Calculations on Ca3PtSn3Bi2 (#189) with r2SCAN+rVV10 yield a field gradient Vzz (Ca) of 0.56 ×10²¹ V/m², a field gradient's asymmetry (Ca) of 0.91, a quadrupole coupling size (Ca) of 0.549 MHz, a highest NQR line (Ca) of 0.107 MHz, a field gradient Vzz (Sn) of -12.9 ×10²¹ V/m² and a field gradient's asymmetry (Sn) of 0.30. With r2SCAN+U, we obtain for Mg2CrO4 (#15) an effective density of valence states at 300 K of 2.3e+20 per cm³, a distance to the next valence band of its spin of 0.10 eV and a distance to the valence top of the other spin of 0.91 eV.